First-principles data

| formula | symmetry | case | functional | remark | result |
|---|---|---|---|---|---|
| AuCo$_{4}$NiSn$_{2}$ | No. 38 | - | DFT (PBEsol) | - | E$_{form}$ 0.06 eV/atom |
| gamma-Si$_{3}$N$_{4}$ | - | +1.5% equibiaxial strain in (111) | r2SCAN meta-GGA | - | median of the optical transition energies 10.78 eV; strain energy 9.365 meV per atom; avg. in-plane stress (+ = tension) 12.18 GPa |
| In$_{4}$BAs$_{3}$Sb$_{2}$ | No. 160 | +0.5% equibiaxial strain in (11-20) | r2SCAN meta-GGA | - | atomic volume 27.9 Å³ per atom |
| UCoP$_{2}$ | No. 139 | - | r2SCAN meta-GGA | - | near-Fermi-level density of states (DOS, window half-width ≈ 0.2 eV) 0.764 states/eV per atom; spin polarization near E$_{F}$ 65.98 %; highest spin moment of any atom 1.390 μ_B |
| Sr$_{3}$ScPt$_{4}$ | No. 123 | - | DFT (PBEsol) | - | E$_{form}$ -0.77 eV/atom |
| Zn2Cd2S2SeTe | Ama2 | - | r2SCAN meta-GGA | - | E$_{form}$ -0.73 eV/atom |
| C$_{6}$H$_{2}$Cl$_{2}$O$_{4}$ | No. 14 | under 6 GPa | HSE06+D3(BJ) | - | m$_{e}$* 2.28 m₀ |
| C$_{2}$Cl$_{16}$Si$_{6}$ | No. 2 | - | DFT-LDA | doubtful | m$_{e}$* 1.82 m₀ |
| tetragonal CHN | No. 107 | - | HSE06+D3 | - | atomic volume 13.9 Å³ per atom |
| UAu$_{2}$Si$_{2}$ | No. 129 | - | PBEsol+U | not the ground state | total magnetic moment per atom 0.52 μB per atom |
| AgMnSi | P4/nmm | - | DFT (PBEsol) | - | c$_{13}$ 106.0 GPa; c$_{33}$ 246.8 GPa; c$_{44}$ 8.54 GPa; highest spin moment of any atom 2.048 μ_B; ν$_{H}$ 0.414 |
| La$_{4}$Zn$_{2}$Ga | No. 166 | - | DFT (PBEsol) | - | near-Fermi-level density of states (DOS, window half-width ≈ 0.2 eV) 1.062 states/eV per atom; shear modulus (VRH average) 13.83 GPa; aggregate Young's modulus Y (VRH) 37.44 GPa; c$_{11}$ 64.59 GPa; c$_{12}$ 43.40 GPa; c$_{13}$ 20.43 GPa |